{"formula": "diamond cubic elemental silicon", "sg": "Fd-3m", "case": "carbon–zinc complex (C_{Si}–Zn_{Si}), charge -1, spin 1/2, about Cs symmetry, nucleus: Si with 4 Si at 2.36 to 2.38 Å, 3.9 Å from the atom with the most spin, mean of 2 alike", "xc": "HSE06", "remark": "the isotropic part lacks core polarization", "²⁹Si principal hyperfine coupling constant (smallest in magnitude) [MHz]": -12.8, "median-magnitude eigenvalue of A(²⁹Si) [MHz]": -13.5, "largest-magnitude principal component of A(²⁹Si) [MHz]": -27.0}
{"formula": "4H-SiC", "sg": "P63mc", "case": "interstitial C, 4H polytype, charge +1, spin 1/2, about C1 symmetry, nucleus: Si with 4 C at 1.82 to 1.87 Å, 1.82 Å from the atom with the most spin", "xc": "HSE06", "remark": "the isotropic part lacks core polarization", "²⁹Si principal hyperfine coupling constant (smallest in magnitude) [MHz]": -22.0, "median-magnitude eigenvalue of A(²⁹Si) [MHz]": -22.5, "largest-magnitude principal component of A(²⁹Si) [MHz]": -33.3}
{"formula": "beta-Si3N4", "sg": "P63/m", "case": "interstitial N, charge 0, spin 1/2, about Cs symmetry, nucleus: Si with 4 N at 1.72 to 1.74 Å, 4.25 Å from the atom with the most spin, mean of 2 alike", "xc": "HSE06", "remark": "the isotropic part lacks core polarization", "²⁹Si principal hyperfine coupling constant (smallest in magnitude) [MHz]": -5.24, "median-magnitude eigenvalue of A(²⁹Si) [MHz]": -5.30, "largest-magnitude principal component of A(²⁹Si) [MHz]": -7.40}